Crystal  Symmetry  expt.  Method  Computed bandgap [eV]
LiAlTe2  I-42d  -  r2SCAN+rVV10  2.67
Mg$_{3}$Ga$_{2}$Si$_{3}$N$_{8}$  No. 81  -  HSE06  4.53
Na$_{2}$MgSiS$_{4}$  No. 5  -  HSE06  4.51
Li$_{2}$Ti$_{3}$(N$_{3}$)N$_{4}$  No. 166  -  r2SCAN+D4  0.00
(SCl$_{2}$)(Br$_{2}$)  No. 59  -  r2SCAN+rVV10  1.33
B2O3  C2  B2O3 (amorphous): optical gap 7.2 eV (UV absorption edge)  HSE06  8.43
CdGaSbSe  No. 160  -  HSE06  0.97
thallium oxychloride  No. 59  -  HSE06+D3  1.95